Calculations on PbGe$_7$ (P3m1, trigonal) (+1.2% [1$\bar{1}$00] uniaxial strain) with GGA-PBE yield a density of states within about 0.2 eV of the Fermi energy of 0.146 states/eV per atom and a uniaxial tensile stress (negative in compression) of 0.987 GPa.
With GGA-PBEsol, we obtain for Mo$_3$Hf$_2$N$_5$ (R$\bar{3}$m, rhombohedral) an atomic volume of 10.5 Å³ per atom.